{"compound": "Si penetration TS at RuAl(110) (Al/Ru-terminated)", "system": "1.3 Si nm⁻², linking the most stable surface site with the most stable site at a depth of 2.15–4.3 Å", "method": "rev-vdW-DF2", "remark": "the saddle leads to a state with a displaced host atom", "height of Si above the clean surface's top atoms [Å]": -3.88, "distance from Si to the nearest Ru [Å]": 2.15, "distance from Si to the nearest Al [Å]": 2.16, "Bader charge of Si [e]": 0.13}